{"formula": "ZrAl8C7", "sg": "R-3m, #166", "xc": "DFT-r2SCAN", "magnetization M [μB per atom]": 0.0}
{"formula": "LiLa2BiO6", "sg": "P21/c, #14", "xc": "DFT-HSE06", "magnetization M [μB per atom]": 0.0}
{"formula": "AlZr3GeSiSe3", "sg": "Pmn21, #31", "xc": "DFT-r2SCAN", "magnetization M [μB per atom]": 0.0}
{"formula": "Ga3TeS2", "sg": "Cmcm", "xc": "DFT-HSE06", "magnetization M [μB per atom]": 0.0}
{"formula": "Ag8As", "sg": "I4/mmm", "xc": "DFT-r2SCAN", "magnetization M [μB per atom]": 0.0}
{"formula": "InOCl (indium oxychloride)", "sg": "Pmmn, #59", "xc": "r²SCAN+rVV10", "magnetization M [μB per atom]": 0.0}
{"formula": "Mg14Zn15Al2Si29P60", "sg": "I-4", "xc": "LAK", "magnetization M [μB per atom]": 0.0}
{"formula": "PdAu3S4", "sg": "Cmmm", "xc": "DFT-r2SCAN", "magnetization M [μB per atom]": 0.0}